DFT results

formula; symmetry; functional; result
tetragonal Ga2 Sn1 Te1; I4̄2d; r²SCAN+rVV10; "average second-order on-site IFC of Ga atoms 112 N/m; average second-order on-site IFC of Sn atoms 153 N/m; average second-order on-site IFC of Te atoms 104 N/m"
monoclinic Ba3 In2 O16 P4; P2₁/c; DFT-r2SCAN; "average second-order on-site IFC of Ba atoms 92 N/m; average second-order on-site IFC of In atoms 275 N/m; average second-order on-site IFC of P atoms 999 N/m; average second-order on-site IFC of O atoms 327 N/m"